{"formula": "MgSc2Co", "sg": "P4/mmm, #123", "xc": "DFT (LDA)", "computed band gap [eV]": 0.00}